BaNi2Si2 [Cmcm], r2SCAN structure, axes b < a < c / r²SCAN+SOC + Boltzmann transport with a constant relaxation time (remark: the same calculation in r2SCAN missed its lab check on Hall coefficients for a constant mean free path; the mean Hall coefficient's sign depends on the scattering that is assumed) / ordinary weak-field Hall coefficient at 295 K (negative if electron-like) (field along a) 1.20 ×10⁻¹⁰ m³/C / ordinary weak-field Hall coefficient at 295 K (negative if electron-like) (field along b) 7.89 ×10⁻¹⁰ m³/C / ordinary weak-field Hall coefficient at 295 K (negative if electron-like) (field along c) -4.01 ×10⁻¹⁰ m³/C / ordinary weak-field Hall coefficient at 295 K (negative if electron-like) (averaged over directions) 1.69 ×10⁻¹⁰ m³/C
Al(Me-amd)Cl adsorbed on Al/Rh-terminated RhAl(110), Me-amd: N,N'-dimethylacetamidinate / rev-vdW-DF2 / shortest bond from adsorbate Al to surface Rh 2.40 Å / shortest bond from adsorbate Al to surface Al 2.94 Å / shortest bond from adsorbate N to surface Al 2.21 Å / longest Al-N bond length within the adsorbate 2.00 Å / longest C-N bond length within the adsorbate 1.47 Å / Al-C bond length within the adsorbate 2.43 Å
BPSG with an atomic ratio B:P:Si = 3:2:14 (modeled as Si28B6P4O75), one triplet O2 molecule, at one cell's bottleneck, in a ring of 4 Si, 1 B, 2 P and 7 O atoms, centred 1.82 Å from the nearest atom of the undisturbed glass, closest contact O to O 2.43 Å, at the transition state / r²SCAN+rVV10 (remark: the glass is a bond-switching model; the search can miss sites where the gas takes an electron or reacts) / Bader charge of the molecule -0.06 e / share of the free molecule's spin that stays on it 0.97 / bond length in the molecule 1.227 Å / largest displacement of an atom of the glass 0.67 Å / strain energy of the glass 0.60 eV
12.5 cat.% Al + 6.25 cat.% Ti co-doped tetragonal HfO2 (P42/nmc) with compensating O vacancies on 3.12% of O sites, zero stress, one Hf26Al4Ti2O62 special quasirandom structure (SQS) / GGA-PBEsol (remark: not checked against measurements; the tetragonal cell is distorted, and is tetragonal only on average) / shortest edge of the pseudocubic cell 5.014 Å / middle edge of the pseudocubic cell 5.022 Å / longest edge of the pseudocubic cell 5.148 Å
a-SiOCN containing 11 at.% H (Si40O40N18C10H14 cell), reaction Si-N + HCl → Si-Cl + H-N of one molecule with one Si-N bond, at one 1.75 Å bond picked for a low product, with the attacked Si bonded to 2 O and 2 N, and the leaving N to 3 Si at angles of 125° and 126° to the bond, at the transition state / r²SCAN+rVV10 (remark: the glass is a bond-switching model; the highest of 2 saddles) / distance from the attacked Si to the leaving N 1.95 Å / distance from the attacked Si to the molecule's Cl 2.47 Å / distance from the molecule's Cl to the transferred H 2.20 Å / distance from the leaving N to the transferred H 1.04 Å
interstitial O in amorphous In-Ga-Zn oxide (In:Ga:Zn = 3:1:1), at a site where it rests at charge 0 as a peroxide ion, with O bonded to Ga at 2.08 Å, In at 2.11 Å, and O bonded to In at 2.18 Å, In at 2.24 Å, In at 2.43 Å / HISS (remark: a learned potential made the glass; not checked against measurements, and a related check on crystals missed; a single hole may be bound too weakly; one site in one model; a lower form of another sort isn't counted) / transition level below conduction band (0/-1) 1.31 eV / transition level below conduction band (-1/-2) 1.61 eV / transition level above valence band (0/-1) 1.93 eV / transition level above valence band (-1/-2) 1.62 eV
amorphous In-Ga-Zn oxide (In:Ga:Zn = 5:1:6), O atom (neighbours Zn at 2.01 Å (which has 4 O), In at 2.14 Å (5 O), In at 2.23 Å (5 O), In at 2.32 Å (6 O)), defect-free, quenched sample 4 / r²SCAN (remark: not checked against measurements; a learned potential made the glass) / initial-state O 1s binding-energy shift (relative to its element's mean in the defect-free film) -0.12 eV
the reaction Al(Me-amd)Cl* → Al(Me-amd)* + Cl* on Al/Co-terminated CoAl(110), Me-amd: N,N'-dimethylacetamidinate / r²SCAN+rVV10//rev-vdW-DF2 (remark: the same calculation in rev-vdW-DF2 missed its lab check; the slab's lower magnetic state isn't used) / activation barrier from the adsorbed reactant 0.17 eV
gaseous CoO2⁻, quintet, anion of: cobalt dioxide / B2GP-PLYP-D3(BJ)//ωB97X-D3(BJ) (remark: the triplet is spin-contaminated, so the true gap may differ much) / electronic energy of the triplet relative to the quintet 0.76 eV
the gas-phase dissociative electron attachment e⁻ + HNC → CN⁻ + H, parent molecule: hydrogen isocyanide / PBE0-D3(BJ)//ωB97X-D3(BJ) (remark: not checked against measurements) / thermochemical threshold energy at 0 K 0.95 eV
Si(100)-(2×1), with one H on each dimer atom, band of the symmetric C-H stretch of CH3 bonded to N (one mode per cell) at the reacting site after the step Si-H* + Hf(NEtMe)4 → Si-NEtMe* + HfH(NEtMe)3, 1.2 nm² cell / r²SCAN+rVV10 (remark: not checked against measurements; this method's intensities are noisy on Si and Ge, and weak ones by twofold or more; the product may have lower forms) / infrared intensity (per cell, field normal to the surface) 12 km/mol
one F atom on free-standing graphene with a six-atom hole (one ring) whose 6 rim atoms each carry one H / r²SCAN+rVV10 (remark: not checked against measurements; roughly relaxed, and needn't be a minimum or a saddle) / energy relative to the free atom (held at the neck of the widest channel) -2.67 eV